## clean AlN(101̄0) slab, surface Al atom (bonded to 3 N, and to N of the adsorbate; level with the adsorbate-free surface's top heavy atom; Al-N 1.85 to 1.97 Å, Al-adsorbate N 1.95 Å) beside reacted Ta(NMe2)5 (split into C8H24N4Ta (on Al and N) and C2H6N (on Al)), coverage 0.59 per nm²
r2SCAN ΔSCF on r2SCAN+rVV10 geometries results
remark: its lab check passed, but had no case like this; its calibration, in a metal, may not carry over; other products may be lower
Al 2p3/2 core-level binding energy (CLBE, from the surface's pre-adsorption vacuum level, aligned to one measured peak): 78.59 eV

## hydroxyl-terminated alpha-Al₂O₃(11̄02) with 4.1 terminal and 4.1 bridging OH groups per square nanometer, surface Al atom (bonded to 5 O, and to Cl of the adsorbate; 1.6 Å below the adsorbate-free surface's top heavy atom) beside reacted SiMe3Cl (split into C3H9Si (on O) and Cl (on Al)), coverage 0.82 per nm²
HSE06 ΔSCF on r2SCAN+rVV10 geometries results
remark: its lab check passed, but had no case like this; its calibration, in a metal, may not carry over; other products may be lower
Al 2p3/2 core-level binding energy (CLBE, from the surface's pre-adsorption vacuum level, aligned to one measured peak): 79.16 eV